alpha-cristobalite SiO2 (101) surface carrying 4.9 × 10¹⁴ single silanols/cm², band of the bend of CH bonded to two C and Hf (mixed with the C-C stretch of CH bonded to two C and Hf; the 3rd highest in wavenumber of 6 such; 4 modes per cell) at the reacting site after the step O-H* + HfCp2Me2 → O-Hf(C5H5)2Me* + CH4, 1.6 nm² cell by rev-vdW-DF2 (remark: not checked against measurements; the product may have lower forms) => infrared band strength per cell for out-of-plane polarisation 6.2 km/mol
Si(100)-(2×1), with one OH and one H on each dimer, and every OH on the same side of the row, band of the bend of OH bonded to Si (one mode per cell) at the reacting site after the step O-H* + MoO2Cl2 → O-MoO2Cl* + HCl, 1.2 nm² cell by DFT (PBEsol) (remark: not checked against measurements; the product may have lower forms; rough, from few k-points) => in-plane IR intensity per cell (x + y) 710 km/mol
β-Si3N4(0001) with 6.0 NH2/nm² and 6.0 NH/nm², band of the N-H stretch of NH bonded to two Si (one mode per cell) at the reacting site after the step N-H* + B2H6 → N-B2H5* + H2, 1.5 nm² cell by r²SCAN+rVV10 (remark: not checked against measurements; the product may have lower forms) => infrared band strength per cell for out-of-plane polarisation 14 km/mol
amorphous InGaZnO4 with 6.9 OH per nm², band of the C-C stretch of CH3 bonded to C (mixed with the rock of CH3 bonded to C; skeletal bend at C bonded to three C and N; the highest in wavenumber of 3 such; 2 modes per cell) at the reacting site before the step O-H* + O-SiH2(NHtBu)* → (O)2SiH2* + tBuNH2 (earlier: SiH2(NHtBu)2 binds at O-H and loses NHtBu as tBuNH2), 1.2 nm² cell by r²SCAN+rVV10 (remark: not checked against measurements; one small patch, and a learned potential made the glass) => infrared band strength per cell for out-of-plane polarisation 22 km/mol
hydroxylated m-HfO2(001) (7.6 μ-OH per nm²), band of the antisymmetric Hf-O stretch of O bonded to three Hf (the 3rd highest in wavenumber of 3 such; one mode per cell) at the reacting site before the step O-H* + (O)2HfCl2* → (O)3HfCl* + HCl (earlier: HfCl4 binds at O-H and loses Cl as HCl, then the grafted group loses Cl as HCl to another O-H; one surface proton had also moved), 1.1 nm² cell by r²SCAN+rVV10 (remark: not checked against measurements; less sure, as it couples to atoms that were held) => infrared band strength per cell for out-of-plane polarisation 1.2 km/mol
(111) surface of TiN with every site of the next N layer taken by NH, band of the Mo-N stretch of N bonded to Mo and three Ti (mixed with the symmetric Ti-N stretch of N bonded to Mo and three Ti; one mode per cell) at the reacting site after the step N-H* + MoO2Cl2 → N-MoO2Cl* + HCl, 0.9 nm² cell by DFT (PBEsol) (remark: not checked against measurements; an idealized termination; the product may have lower forms) => infrared band strength per cell for out-of-plane polarisation 78 km/mol
bare Ru(0001), band of the C-O stretch of CO bonded to Ru (mixed with the C-O stretch of CO bonded to W; 2 modes per cell) at the reacting site after the step W(CO)5* → W(CO)4* + CO* (earlier: W(CO)6 dissociates at its bond to CO), 1.0 nm² cell by r²SCAN+rVV10 (remark: not checked against measurements; the product may have lower forms) => infrared band strength per cell for out-of-plane polarisation 12 km/mol
bare molybdenum (110) substrate, band of the bend of CH bonded to two C and Mo (mixed with the in-plane vibration of H bonded to three Mo; the 2nd highest in wavenumber of 3 such; one mode per cell) at the reacting site after the step C5H5* → C5H4* + H* (earlier: Cp is adsorbed alone), 1.1 nm² cell by r²SCAN+rVV10 (remark: not checked against measurements; the product may have lower forms) => infrared band strength per cell for out-of-plane polarisation 0.0 km/mol